Simulation summary

## amorphous In-Zn oxide (In:Zn = 1:3), O atom (bonded to 2 In and 2 Zn; 2.86 Å from the defect) at interstitial H (charge -1; as H on metal; nearest metals In at 1.8 Å, Zn at 2.5 Å, Zn at 2.6 Å, Zn at 2.7 Å and Zn at 3.2 Å)
r²SCAN results
remark: such values missed their lab check; a learned potential made the glass; usually not the lowest form at this charge
¹⁷O quadrupole coupling C_Q (eQV_zz/h): -2.46 MHz
quadrupolar asymmetry parameter η_Q: 0.20

## amorphous In-Zn oxide (In:Zn = 2:1), O atom (bonded to 1 In and 2 Zn; 3.71 Å from the defect) at interstitial H (charge -1; as a hydroxyl; nearest metals Zn at 2.4 Å, In at 2.8 Å, In at 2.9 Å, In at 3.0 Å and In at 3.1 Å)
HSE06 on r2SCAN geometries results
remark: such values missed their lab check; a learned potential made the glass; metals trap two of the electrons, and in HSE06 such forms are almost never as stable as charge +1; the sign means little, as η is near 1
¹⁷O quadrupole coupling C_Q (eQV_zz/h): 1.94 MHz

## amorphous In-Ga-Zn oxide (In:Ga:Zn = 4:2:3), O atom (bonded to 3 In and 1 Zn; 3.39 Å from the defect) at an O vacancy with one H 3.5 Å away (charge -1; as H on metal; the missing O was bonded to 3 In and 1 Zn; the metals nearest to the vacant site are In at 1.9 Å, In at 2.2 Å, In at 2.2 Å, In at 2.4 Å and Zn at 2.9 Å)
HSE06 on r2SCAN geometries results
remark: such values missed their lab check; a learned potential made the glass; it may ionize in a larger cell; metals trap two of the electrons, and in HSE06 such forms are almost never as stable as charge +1
¹⁷O quadrupole coupling C_Q (eQV_zz/h): 0.79 MHz

## amorphous In-Zn oxide (In:Zn = 5:1), O atom (bonded to 2 In and 1 Zn; 3.66 Å from the defect) at interstitial H (charge -1; as H on metal; nearest metals In at 1.9 Å, In at 1.9 Å, In at 3.1 Å, In at 3.3 Å and Zn at 3.4 Å)
r²SCAN results
remark: such values missed their lab check; a learned potential made the glass; usually not the lowest form at this charge
¹⁷O quadrupole coupling C_Q (eQV_zz/h): 4.77 MHz
quadrupolar asymmetry parameter η_Q: 0.15

## amorphous ternary oxide containing indium and gallium in a mole ratio of 2 to 1, O atom (of a hydroxyl; neighbours In at 2.15 Å (which has 5 O), In at 2.30 Å (7 O), In at 2.56 Å (7 O); H at 0.967 Å; 0.97 Å from the defect) at interstitial H (charge -1; as a hydroxyl; nearest metals In at 2.6 Å, In at 2.6 Å, Ga at 2.8 Å, Ga at 2.9 Å and In at 2.9 Å)
HSE06 on r2SCAN geometries results
remark: such values missed their lab check; a learned potential made the glass; it may ionize in a larger cell; metals trap two of the electrons, and in HSE06 such forms are almost never as stable as charge +1; includes a lasting rearrangement of the glass
¹⁷O quadrupole coupling C_Q (eQV_zz/h): -6.41 MHz
quadrupolar asymmetry parameter η_Q: 0.60

## amorphous ternary oxide containing indium and gallium in a mole ratio of 1 to 1, O atom (bonded to 2 In and 1 Ga; 2.98 Å from the defect) at an O vacancy holding one H (charge +1; as H on metal; the missing O was bonded to 1 In and 2 Ga; nearest metals Ga at 1.9 Å, Ga at 1.9 Å, In at 2.4 Å, In at 3.4 Å and Ga at 3.5 Å)
LAK on r2SCAN geometries results
remark: such values missed their lab check; a learned potential made the glass
¹⁷O quadrupole coupling C_Q (eQV_zz/h): 5.08 MHz

## amorphous 10:1:1 indium-gallium-zinc oxide, O atom (bonded to 4 In; 3.62 Å from the defect) at an O vacancy holding one H (charge +1; as H on metal; the missing O was bonded to 3 In and 1 Ga; nearest metals Ga at 1.9 Å, In at 2.3 Å, In at 2.5 Å, In at 2.8 Å and In at 3.5 Å)
r²SCAN results
remark: such values missed their lab check; a learned potential made the glass
¹⁷O quadrupole coupling C_Q (eQV_zz/h): 3.27 MHz
quadrupolar asymmetry parameter η_Q: 0.68

## amorphous 1:3:6 indium-gallium-zinc oxide, O atom (bonded to 1 Ga and 2 Zn; 3.74 Å from the defect) at interstitial H (charge +1; as a hydroxyl; nearest metals Zn at 2.4 Å, Zn at 2.4 Å, Zn at 2.6 Å, Ga at 2.8 Å and Zn at 2.8 Å)
HSE06 on r2SCAN geometries results
remark: such values missed their lab check; a learned potential made the glass; includes a lasting rearrangement of the glass; the sign means little, as η is near 1
¹⁷O quadrupole coupling C_Q (eQV_zz/h): -3.95 MHz

## amorphous Ga-Zn oxide (Ga:Zn = 2:1), O atom (bonded to 2 Ga and 1 Zn; 3.52 Å from the defect) at an O vacancy (charge +2; the missing O was bonded to 3 Ga; nearest metals Ga at 2.7 Å, Ga at 2.7 Å, Ga at 3.3 Å, Zn at 3.3 Å and Ga at 3.3 Å)
HSE06 on r2SCAN geometries results
remark: such values missed their lab check; a learned potential made the glass
¹⁷O quadrupole coupling C_Q (eQV_zz/h): 5.20 MHz

## amorphous 1:1:2 indium-gallium-zinc oxide, O atom (bonded to 2 In, 1 Ga and 1 Zn; 2.49 Å from the defect) at an O vacancy holding two H (charge 0; as two H on metals; the missing O was bonded to 1 In, 1 Ga and 2 Zn; nearest metals In at 2.1 Å, Zn at 2.1 Å, Zn at 2.1 Å, Ga at 2.5 Å and Zn at 3.4 Å)
HSE06 on r2SCAN geometries results
remark: such values missed their lab check; a learned potential made the glass; the sign means little, as η is near 1
¹⁷O quadrupole coupling C_Q (eQV_zz/h): 2.90 MHz

## amorphous ternary oxide containing indium and zinc in a mole ratio of 1 to 2, O atom (bonded to 2 In and 2 Zn at 1.96 to 2.23 Å), pristine, quenched model 5
HSE06 on r2SCAN geometries results
remark: such values missed their lab check; a learned potential made the glass
¹⁷O quadrupole coupling C_Q (eQV_zz/h): 2.95 MHz

## amorphous ternary oxide containing indium and gallium in a mole ratio of 1 to 5, O atom (bonded to 3 Ga; 1.76 Å from the defect) at interstitial H (charge -1; as a hydroxyl; nearest metals Ga at 2.3 Å, Ga at 2.5 Å, Ga at 2.6 Å, Ga at 2.7 Å and Ga at 2.7 Å)
HSE06 on r2SCAN geometries results
remark: such values missed their lab check; a learned potential made the glass; metals trap two of the electrons, and in HSE06 such forms are almost never as stable as charge +1; includes a lasting rearrangement of the glass
¹⁷O quadrupole coupling C_Q (eQV_zz/h): 3.53 MHz

## amorphous 2:3:1 indium-gallium-zinc oxide, O atom (bonded to 1 In and 2 Ga at 1.86 to 2.30 Å), pristine, quenched model 5
HSE06 on r2SCAN geometries results
remark: such values missed their lab check; a learned potential made the glass
¹⁷O quadrupole coupling C_Q (eQV_zz/h): 6.07 MHz

## amorphous ternary oxide containing indium and gallium in a mole ratio of 3 to 1, O atom (neighbours In at 2.09 Å (which has 5 O), In at 2.15 Å (6 O), In at 2.15 Å (6 O); 3.99 Å from the defect) at interstitial H (charge -1; as H on metal; nearest metals Ga at 1.6 Å, Ga at 2.9 Å, In at 2.9 Å, In at 3.0 Å and Ga at 3.2 Å)
r²SCAN results
remark: such values missed their lab check; a learned potential made the glass; usually not the lowest form at this charge
¹⁷O quadrupole coupling C_Q (eQV_zz/h): 1.04 MHz
quadrupolar asymmetry parameter η_Q: 0.58

## low-density amorphous InGaZnO4 (4.75 g/cm³), O atom (bonded to 2 In and 2 Zn; 3.89 Å from the defect) at an O vacancy (charge +2; the missing O was bonded to 2 Ga and 2 Zn; nearest metals Ga at 1.7 Å, Zn at 2.1 Å, Ga at 2.5 Å, Zn at 2.7 Å and Ga at 3.1 Å)
HSE06 on r2SCAN geometries results
remark: such values missed their lab check; a learned potential made the glass; includes a lasting rearrangement of the glass
¹⁷O quadrupole coupling C_Q (eQV_zz/h): -2.69 MHz

## amorphous ternary oxide containing indium and gallium in a mole ratio of 1 to 2, O atom (bonded to 1 In and 2 Ga at 1.86 to 2.09 Å) (the lower in coupling of 2 such), pristine, quenched model 8
r²SCAN results
remark: such values missed their lab check; a learned potential made the glass
¹⁷O quadrupole coupling C_Q (eQV_zz/h): 2.19 MHz
quadrupolar asymmetry parameter η_Q: 0.78

## amorphous 2:1:1 indium-gallium-zinc oxide, O atom (bonded to 1 In and 2 Ga at 1.88 to 2.21 Å), pristine, quenched model 8
HSE06 on r2SCAN geometries results
remark: such values missed their lab check; a learned potential made the glass
¹⁷O quadrupole coupling C_Q (eQV_zz/h): 5.61 MHz

## amorphous In-Ga-Zn oxide (In:Ga:Zn = 3:1:1), O atom (bonded to 3 In and 1 Ga; 3.02 Å from the defect) at an O vacancy holding one H (charge +1; as H on metal; the missing O was bonded to 3 In and 1 Zn; nearest metals In at 2.1 Å, In at 2.2 Å, Zn at 2.6 Å, In at 2.7 Å and Zn at 2.9 Å)
HSE06 on r2SCAN geometries results
remark: such values missed their lab check; a learned potential made the glass; the sign means little, as η is near 1
¹⁷O quadrupole coupling C_Q (eQV_zz/h): -1.19 MHz

## amorphous ternary oxide containing indium and zinc in a mole ratio of 1 to 1, O atom (bonded to 1 In and 3 Zn; 2.91 Å from the defect) at an O vacancy (charge +2; the missing O was bonded to 4 In; nearest metals In at 1.7 Å, In at 2.5 Å, In at 2.7 Å, In at 2.7 Å and Zn at 3.5 Å)
r²SCAN results
remark: such values missed their lab check; a learned potential made the glass; the structure isn't a minimum in HSE06
¹⁷O quadrupole coupling C_Q (eQV_zz/h): -4.03 MHz
quadrupolar asymmetry parameter η_Q: 0.18

## amorphous ternary oxide containing gallium and zinc in a mole ratio of 1 to 1, O atom (bonded to 1 Ga and 3 Zn at 1.85 to 2.28 Å), pristine, quenched model 4
HSE06 on r2SCAN geometries results
remark: such values missed their lab check; a learned potential made the glass
¹⁷O quadrupole coupling C_Q (eQV_zz/h): 4.51 MHz

## amorphous ternary oxide containing indium and zinc in a mole ratio of 1 to 5, O atom (bonded to 4 Zn; 2.57 Å from the defect) at an O vacancy holding one H (charge +1; as H on metal; the missing O was bonded to 2 In and 2 Zn; nearest metals Zn at 2.0 Å, Zn at 2.0 Å, In at 2.2 Å, In at 2.9 Å and Zn at 3.2 Å)
LAK on r2SCAN geometries results
remark: such values missed their lab check; a learned potential made the glass
¹⁷O quadrupole coupling C_Q (eQV_zz/h): 1.77 MHz

## amorphous 1:4:1 indium-gallium-zinc oxide, O atom (bonded to 2 In and 1 Ga; 2.57 Å from the defect) at an O vacancy (charge 0; the missing O was bonded to 1 In and 2 Ga; nearest metals In at 1.2 Å, Ga at 1.6 Å, Ga at 3.2 Å, Ga at 3.3 Å and Ga at 3.4 Å)
HSE06 on r2SCAN geometries results
remark: such values missed their lab check; a learned potential made the glass; includes a lasting rearrangement of the glass
¹⁷O quadrupole coupling C_Q (eQV_zz/h): 5.57 MHz

## amorphous ternary oxide containing gallium and zinc in a mole ratio of 5 to 1, O atom (bonded to 2 Ga and 1 Zn at 1.83 to 2.02 Å), pristine, quenched model 8
HSE06 on r2SCAN geometries results
remark: such values missed their lab check; a learned potential made the glass
¹⁷O quadrupole coupling C_Q (eQV_zz/h): 5.65 MHz

## amorphous ternary oxide containing gallium and zinc in a mole ratio of 1 to 2, O atom (bonded to 2 Ga and 1 Zn; 3.05 Å from the defect) at interstitial H (charge +1; as a hydroxyl; nearest metals Ga at 2.3 Å, Zn at 2.4 Å, Ga at 2.4 Å, Ga at 2.6 Å and Zn at 2.7 Å)
HSE06 on r2SCAN geometries results
remark: such values missed their lab check; a learned potential made the glass; the sign means little, as η is near 1
¹⁷O quadrupole coupling C_Q (eQV_zz/h): 5.33 MHz